wurtzite ZnO, defect pair of a zinc-site vacancy and copper replacing zinc (VZn–CuZn), most favourable atomic arrangement for each defect charge
functional: r²SCAN
remark: not checked against measurements
relaxation volume in charge state -2 with the Fermi level at the valence band maximum: -0.7 Å3
relaxation volume of the defect with charge -2, electron chemical potential at the CBM: -4.0 Å3
rate of change of the formation energy with equibiaxial tensile strain in (001), charge -2, Fermi level at the top of the valence band: 10 meV/%
rate of change of the formation energy with uniaxial-stress tensile strain along [100], q = -2, Fermi energy at the valence band edge, lowest value over orientations: -5 meV/%
max. dE_f/dε over orientations (uniaxial stress ∥ [100], tensile ε > 0, q = -2, EF = E_VBM): 6 meV/%

gas-phase DI channel e⁻ + ZrF3Cl → 2e⁻ + ZrF2Cl⁺ + F
functional: ωB97M-V//ωB97X-D3(BJ)
remark: not checked against measurements
0 K thermochemical threshold energy: 14.53 eV

[Co(H2PO4)(H2O)5]+ in water, octahedral, quartet, ligand bound by 1 phosphoryl O, protonated at phosphoryl O ×2; ligand, in any protonation state: phosphate
functional: B3LYP-D4/C-PCM with no outer waters
bond length from Co to the ligand's phosphoryl O: 2.074 Å
r_min(Co–O_water): 2.119 Å
d_max(Co–OH2): 2.150 Å

C_Se substitution with a neighbouring V_Se on the far side of free-standing 1L 2H-WSe2
functional: dielectric-dependent range-separated hybrid r2SCAN
remark: a charge is only barely stable
charge state with the lowest formation energy at midgap EF: 0.00 e
most positive stable charge state: 1 e
minimum stable defect charge q_min: -1 e

clean AlN(10-10) slab, surface Al atom (bonded to 3 N, and to Cl of the adsorbate; level with the adsorbate-free surface's top heavy atom; Al-N 1.84 to 1.91 Å, Al-adsorbate Cl 2.29 Å; one of 2 alike) beside intact adsorbed HfCl4, adsorbate coverage of 1.08 per nm²
functional: HSE06 ΔSCF on r2SCAN+rVV10 geometries
remark: its lab check passed, but had no case like this
Al 2p3/2 CLS relative to the substrate component: 1.29 eV

the gas-phase dissociative electron attachment e⁻ + Sb(iPr)Cl2 → Sb(iPr)Cl⁻ + Cl
functional: r2SCAN-D4//ωB97X-D3(BJ)
remark: not checked against measurements
0 K thermochemical threshold energy: 2.13 eV

gaseous MoSCl2⁻, quartet, anion of: dichlorosulfidomolybdenum
functional: ωB97M-V//ωB97X-D3(BJ)
remark: the doublet is spin-contaminated, so the true gap may differ much
electronic energy of the S = 1/2 state relative to the S = 3/2 state: 0.33 eV

Si vacancy near the heterointerface of Si0.75Ge0.25 coherently grown on Si(001), 7.6 Å into the Si0.75Ge0.25 from interface 1, at a site bonded to 1 Ge + 3 Si, Fermi level at the VBM of Si0.75Ge0.25, against Si
functional: HSE06
remark: one site in one model; not checked against measurements
defect formation energy in charge state +2: 4.06 eV
defect formation energy in charge state +1: 3.86 eV
defect formation energy in charge state 0: 3.73 eV
defect formation energy in charge state -1: 4.30 eV
defect formation energy in charge state -2: 5.05 eV

wurtzite AlN with 8.33% Lu on the cation sublattice, (0001) film, equibiaxial strain -2%, one SQS realization, cell contents Al44Lu4N48
functional: PBEsol
remark: not checked against measurements
c-axis longitudinal speed of sound under open-circuit conditions: 9.46 km/s

a-HfO2 with an OH site density of 6.7 sites/nm², reaction Ru(C6H6)(chd) → Ru(C6H6)* + chd (Ru(C6H6)(chd) = (benzene)(1,3-cyclohexadiene)ruthenium), 1.19 nm² supercell, gas pressure 10 Pa
functional: transition-state theory on r2SCAN+rVV10
remark: this method missed its lab check on sticking probabilities; a higher saddle may lie on the way; a lower path may exist; a structure isn't fully relaxed; crowded by its periodic images; one patch of a glass that a learned potential made; the saddle covers only part of the step; the saddle may be that of another motion; with estimated vibrations
log10(r_net / s⁻¹) per site at 150 °C, competing reactions neglected: -22.5
log10(r_net / s⁻¹) per site at 250 °C, competing reactions neglected: -18.4
log10(r_net / s⁻¹) per site at 350 °C, competing reactions neglected: -15.8
log10(r_net / s⁻¹) per site at 450 °C, competing reactions neglected: -13.9

SiC (space group P63mc), V on Si's site at the Si core of the basal 30° Shockley partial, 4H polytype, Burgers vector 1/3⟨1-100⟩, line along ⟨11-20⟩, glide plane (0001), core structure: glide set, with its core atoms paired along the line, one defect per 12.3 Å of line
functional: HSE06 on r2SCAN geometries
remark: the same calculation in r2SCAN missed its lab check in Si
defect–dislocation binding energy at EF = EV + 0.72 eV, positive for attraction: 0.43 eV
defect–dislocation binding energy at EF = EV + 2.96 eV, positive for attraction: 0.70 eV

OSG network (SiCOH) of composition Si30C10O55H30 with a third as many CH3 groups as silicon atoms, reaction Si-CH3 + HF → Si-F + CH4 of one molecule with one Si-CH3 bond, averaged over 3 representative bonds
functional: r2SCAN on r2SCAN+rVV10 geometries
remark: barely checked against measurements; the glass is a bond-switching model; probably about 0.2 eV too low, to judge by coupled cluster on molecules
energy of the activated complex relative to the free gas and the bare glass: 1.50 eV
Ea (from the molecule's lowest state next to the bond): 1.88 eV

a-SiO2 with an OH site density of 4.1 sites/nm², reaction OH* + benzotriazole → C6H4N3* + H2O, 1.45 nm² supercell, gas pressure 10 Pa
functional: transition-state theory on rev-vdW-DF2//r2SCAN+rVV10
remark: not checked against measurements; one patch of a glass that a learned potential made; the slab has a lower form
Arrhenius activation energy for desorption of the gaseous product at 250 °C: 0.44 eV
log10(k_des/s⁻¹) of the gaseous product at 250 °C: 11.0

two-dimensional α-type In2Se3 monolayer, at +4% biaxial strain, in a form with sixfold metals and the middle anion centred (AbCaB), on the polar form's lattice
functional: r²SCAN
remark: not checked against measurements
ΔE_tot w.r.t. the polar polymorph: 321.29 meV per 5-atom cell

α-ThSi2-type LaSi2, cell and coordinates from the r²SCAN meta-GGA
functional: r2SCAN + spin-orbit coupling + Boltzmann transport with a constant mean free path
remark: not checked against measurements
transverse orbital magnetoresistance Δρ/ρ at Bλ = 100 T nm (averaged over three axes): 2.1 %
transverse orbital magnetoresistance Δρ/ρ at Bλ = 1000 T nm (averaged over three axes): 41 %
orbital Δρ/ρ (B ∥ I, three-axis average, Bℓ = 100 T nm): 1.3 %
orbital Δρ/ρ (B ∥ I, three-axis average, Bℓ = 1000 T nm): 25 %

short-circuited ZrN(111)/wz-Al0.75Sc0.25N(0001)/ZrN(111) heterostructure with each electrode terminated by its N plane, 8 cation planes thick, ordered alloy with zigzag chains of the rarer cation, rock-salt ZrN strained to fit the film, single domain, at the interface that the polarization points away from
functional: r2SCAN+rVV10
remark: not checked against measurements; an electrode reconstructed; an interface reacted; the film reconstructed here
density of atomic contacts across the interface between film-side Al and electrode-side Zr: 16.7 per nm²
shortest contact distance between film Al and electrode Zr atoms: 2.82 Å
interatomic distance averaged over Al(film)···Zr(electrode) contacts: 3.12 Å
density of atomic contacts across the interface between film-side Sc and electrode-side Zr: 25.1 per nm²
shortest contact distance between film Sc and electrode Zr atoms: 3.71 Å
interatomic distance averaged over Sc(film)···Zr(electrode) contacts: 3.88 Å